First-principles data

## intermetallic Ag5NiSn2 in Pmm2
LDA results
DOS near E_F (about ±0.2 eV): 0.333 states/eV per atom